Q: What does r2SCAN give for cadmium on the titanium site (site 2 of 2) in titanium trialuminide (I4/mmm, tetragonal) (12.5% Cd doping)?
A: The density of states within about 0.4 eV of the Fermi energy is 0.334 states/eV per atom.

Task: estimate the PBEsol+DMFT result for Y2CoNiB2N2 (P-4m2).
Answer: highest long-lived on-site d-electron moment in the paramagnetic (PM) phase 0.117 μ_B and largest equal-time local magnetic moment of any d shell 1.425 μ_B

Task: estimate the PBEsol result for Sr8Cd2In2Sn3Si (Fmm2, orthorhombic).
Answer: mean atomic volume 33 Å^3/atom

Q: What does PBEsol give for a neutral La vacancy (14-fold site) in La5Ag2Sn (I4/mcm) (32-atom cell, from the pure elements)?
A: The ΔEf is 1.4 eV.